{"formula": "zinc-blende gallium antimonide", "sg": "F-43m", "case": "N incorporated on the Sb sublattice, neutral defects at 1e20 cm⁻³", "xc": "PBEsol (partly with r²SCAN force constants) + T-matrix and Boltzmann transport", "remark": "the same calculation in r2SCAN missed its lab check; the host's gap nearly or wholly closes in this functional; sensitive to a small gap between the defect's levels", "average phonon-defect scattering rate at 0.5 THz [ns⁻¹]": 0.058, "average phonon-defect scattering rate at 1 THz [ns⁻¹]": 1.6, "average phonon-defect scattering rate at 1.5 THz [ns⁻¹]": 38, "average phonon-defect scattering rate at 2 THz [ns⁻¹]": 100, "average phonon-defect scattering rate at 3 THz [ns⁻¹]": 29}
{"formula": "monoclinic zirconium dioxide", "case": "Y incorporated on the Zr sublattice complexed with Mg incorporated on the Zr sublattice, charge 0, spin 1/2, about C1 symmetry, nucleus: Y with 7 O at 2.17 to 2.40 Å, part of the defect, 3.23 Å from the atom with the most spin", "xc": "r²SCAN on HSE06 geometries", "remark": "the isotropic part lacks core polarization", "isotropic HFCC of ⁸⁹Y [MHz]": -1.08, "A_dip(⁸⁹Y) (A∥ = A_iso + 2A_dip) [MHz]": -0.88}
{"formula": "diamond (Fd-3m structure) in which boron substitutes for 0.781% of the carbon atoms (1.4×10²¹ impurities per cubic centimeter)", "case": "non-SOC calculation, ordered array of neutral impurities, host at its undoped r2SCAN lattice constants", "xc": "r2SCAN", "remark": "the same calculation in HSE06 missed its lab check", "hole conductivity effective mass [mₑ]": 0.514, "unscreened plasma energy ħω_p [eV]": 1.93}
{"formula": "single hydrogen atom on the (110) face of vanadium", "xc": "PBEsol", "nearest-neighbour distance to V at the preferred adsorption site [Å]": 1.88, "zad − z_top(clean) at the lowest-energy site [Å]": 1.10, "Bader charge at the most stable site [e]": -0.55, "adatom local spin magnetic moment, magnitude, by Hirshfeld analysis at the energetically most favourable site [Bohr magnetons]": 0.00}